DFT results

Formula, Case, Method, Product-state bond length of the newly formed Si–Si bond [Å], Product-state bond length of the newly formed H–Si bond [Å]
clean Si(001)-2x1, "reaction Si3H8(g) → SiH(SiH3)2* + H* (dissociative adsorption) at the two atoms of one dimer (bare Si and bare Si), in-plane supercell area 2.36 nm²", r2SCAN+rVV10, 2.34, 1.49